{"compound": "tetragonal WVO4(1 0 0)", "space_group": "P-42_1m", "system": "9.4 Å thick", "method": "HISS", "remark": "doubtful", "calculated smallest direct gap [eV]": 1.096}
{"compound": "monoclinic Li2MnBr5", "space_group": "Cm", "system": "Cd dopant on a Mn site (Cd_Mn), sublattice concentration 1/4", "method": "GGA-PBEsol", "net spin moment of the cell [μB]": 3, "largest spin moment on one atom [μB]": 3.619}
{"compound": "HfTi2Al2", "system": "(100) film, approximately 7 Å thick, indexed in the ordered unit cell, with Ga on the outermost Al sites", "method": "LDA", "density of states within about 0.2 eV of the Fermi level [states/eV per atom]": 1.272}
{"compound": "tetragonal Y4AgZn(1 1 0)", "space_group": "P4/mmm", "system": "5.0 Å thick", "method": "HLE17", "work function [eV]": 3.17}
{"compound": "triclinic In2SiS2Se", "space_group": "P-1", "system": "sheet, 2-layer stack", "method": "HISS", "calculated band gap [eV]": 2.26}
{"compound": "orthorhombic BaIn2Ga(0 1 0)", "space_group": "Amm2", "system": "5.0 Å thick", "method": "HSE", "density of states within about 0.2 eV of the Fermi level [states/eV per atom]": 0.484}
{"compound": "trigonal TiPtSe3Te", "space_group": "P3m1", "system": "In dopant on a Pt site (In_Pt), sublattice concentration 1/4", "method": "r2SCAN+D3(BJ)", "density of states within about 0.4 eV of the Fermi level [states/eV per atom]": 0.448}
{"compound": "tetragonal Rh3Al(1 0 0)", "space_group": "I4/mmm", "system": "7.6 Å thick", "method": "PET-MAD-S 1.6 (machine-learned potential)", "surface energy [J/m²]": 2.35}
{"compound": "tetragonal Nb3Ag2", "space_group": "I4/mmm", "method": "r2SCAN+D3(BJ)", "calculated band gap [eV]": 0.00}
{"compound": "hexagonal BaGaGe", "space_group": "P-6m2", "method": "r2SCAN+D3(BJ)", "remark": "doubtful: it includes the strain energy of another functional's geometry", "energy of mixing from BaGa2 and BaGe2 in the P6/mmm structure [meV/atom]": -88.49}
{"compound": "2Ha-tantalum diselenide", "system": "Hf dopant on a Ta site (Hf_Ta), sublattice concentration 1/8", "method": "HISS", "remark": "doubtful: the cells may differ in a second way, such as a distortion that only some of them made, so their differences needn't come from the stated change", "density of states within about 0.4 eV of the Fermi level [states/eV per atom]": 0.341}
{"compound": "Cs2TlMnCl6", "system": "(110) film, film thickness ~8 Å, plane indexed on the ordered lattice", "method": "PBEsol+U", "electron affinity [eV]": 5.61}
{"compound": "tetragonal SrAu4ZnIn(1 0 0)", "space_group": "I-4m2", "system": "10.6 Å thick", "method": "HSE", "remark": "doubtful", "density of states within about 0.2 eV of the Fermi level [states/eV per atom]": 0.257}
{"compound": "tetragonal SrCa2Au", "space_group": "P4mm", "method": "GGA-PBEsol", "bulk modulus [GPa]": 26}
{"compound": "tetragonal RuCoCu2", "space_group": "P4/mmm", "system": "Ag dopant on a Ru site (Ag_Ru), sublattice concentration 1/9", "method": "GGA-PBEsol", "density of states within about 0.4 eV of the Fermi level [states/eV per atom]": 1.131, "spin polarisation near the Fermi level [%]": -34.52, "largest spin moment on one atom [μB]": 1.742}
{"compound": "monoclinic ZrO2 (zirconia)", "space_group": "C2/m", "system": "(0 1 0) face, 10.4 Å thick", "method": "SevenNet-0+D3(BJ) (machine-learned potential)", "surface energy [J/m²]": 1.60, "expt.": "ZrO2 (monoclinic, P21/c): mean surface energy = 3.4 J/m² (surface enthalpy, anhydrous surface, averaged over facets, calorimetry on nanoparticles)"}